DFT results

Calculations on ZnO (zinc(II) oxide) in P6_3/mmc with SCAN (remark: doubtful: it includes the strain energy of another functional's geometry) yield a total energy per atom referenced to the wurtzite (B4) structure of 292.0 meV atom⁻¹.

With WC, we obtain for zinc blende indium(III) phosphide in F-43m (remark: doubtful: it includes the strain energy of another functional's geometry) a total energy per atom referenced to the wurtzite (B4) structure of -5.20 meV atom⁻¹.

With rSCAN, we obtain for MgO (magnesia) in P4_2/mnm a total energy per atom referenced to the wurtzite (B4) structure of 25.62 meV atom⁻¹.

Calculations on AlN (aluminum nitride) in P6_3/mmc with DFT (LDA) yield a total energy per atom referenced to the wurtzite (B4) structure of 265.0 meV atom⁻¹.

Calculations on zinc-blende GaP in F-43m with DFT-PBEsol yield a total energy per atom referenced to the wurtzite (B4) structure of -8.52 meV atom⁻¹.

Calculations on rock salt boron nitride with DFT-PBEsol yield a total energy per atom referenced to the wurtzite (B4) structure of 1665 meV atom⁻¹.

Calculations on GaN (gallium(III) nitride) in P6_3/mmc with MACE-MPA-0 (machine-learned potential) yield a total energy per atom referenced to the wurtzite (B4) structure of 555.1 meV atom⁻¹.

Calculations on AlP (aluminium phosphide) in P-6m2 with PET-OMat-S (machine-learned potential) yield a total energy per atom referenced to the wurtzite (B4) structure of 496.9 meV atom⁻¹.

With r2SCAN+D3(BJ), we obtain for CdS in P63/mmc a total energy per atom referenced to the wurtzite (B4) structure of 98.80 meV atom⁻¹.

Calculations on InN (indium(III) nitride) in P6_3/mmc with AM05 yield a total energy per atom referenced to the wurtzite (B4) structure of 349.8 meV atom⁻¹.

Calculations on AlSb (aluminum antimonide) in Pa-3 with DFT-PBE yield a total energy per atom referenced to the wurtzite (B4) structure of 112.2 meV atom⁻¹.

With PW91, we obtain for zinc blende SnGe a total energy per atom referenced to the wurtzite (B4) structure of -16.86 meV atom⁻¹.

Calculations on NiAs-type MgTe in P63/mmc with DFT (LDA) yield a total energy per atom referenced to the wurtzite (B4) structure of -41.58 meV atom⁻¹.

With SCAN, we obtain for delta-WN in P-6m2 (remark: doubtful: it includes the strain energy of another functional's geometry) a total energy per atom referenced to the wurtzite (B4) structure of -22.64 meV atom⁻¹.

Calculations on rock salt boron phosphide with PET-OMat-S (machine-learned potential) yield a total energy per atom referenced to the wurtzite (B4) structure of 1019 meV atom⁻¹.

Calculations on BeO (beryllia) in P4_2/mnm with DFT-PBEsol yield a total energy per atom referenced to the wurtzite (B4) structure of 19.12 meV atom⁻¹.